First-principles data

Within GGA-PBEsol, TiGaAs (P4/nmm) (remark: without LO-TO splitting) is found to have a highest phonon wavenumber at q = 0 (without LO–TO splitting) of 281 1/cm.

Within HSE, Pt9Al2Sn (P-3m1) is found to have a mean atomic volume of 15.1 Å³ per atom.

LaTaSbO (P4/nmm) was studied in SevenNet-l3i5 (machine-learned potential), where its enthalpy of formation equals -1.50 eV per atom.

Within LDA (VWN), CdLaYAl (F-43m) is found to have a density of states within about 0.2 eV of the Fermi energy of 0.915 states/eV per atom and a mean Fermi speed of 2.725 10⁵ m/s.

TiW2 (Fd-3m) was studied in MS1, where its mean atomic volume equals 17.0 Å³ per atom.

Within optB88-vdW, Yb2Ag3RuSi4 (C222) (remark: doubtful: it includes the strain energy of another functional's geometry) is found to have an enthalpy of formation of -0.37 eV per atom.

V4AuAlC2 (P-6m2) was studied in GGA-PBEsol, where its density of states within about 0.2 eV of the Fermi energy equals 0.475 states/eV per atom, its arithmetic mean of the Voigt and Reuss shear moduli equals 121.6 GPa, its Hill-averaged Young's modulus equals 303.5 GPa, its single-crystal elastic constant C11 equals 373.2 GPa, its single-crystal elastic constant C12 equals 108.4 GPa and its single-crystal elastic constant C13 equals 123.1 GPa.

InAu2Sb (R-3m) ([1-100] axis strained uniaxially by +2.4%) was studied in GGA-PBEsol (remark: without LO-TO splitting), where its highest phonon wavenumber at q = 0 (without LO–TO splitting) equals 133 1/cm.

Within optB88-vdW, LaPdZn2 (R3m) is found to have a density of states within about 0.2 eV of the Fermi energy of 0.682 states/eV per atom and a mean Fermi speed of 4.370 10⁵ m/s.

Within GGA-PBEsol, K3P (P63/mmc) (remark: without LO-TO splitting) is found to have a highest phonon wavenumber at q = 0 (without LO–TO splitting) of 172 1/cm.

Within r2SCAN+SOC, Ga2Al2AsBi3 (P3m1) is found to have a mean atomic volume of 29.8 Å³ per atom.

K2CdPbO4 (P2/m) was studied in r²SCAN, where its average electron effective mass equals 0.37 m₀.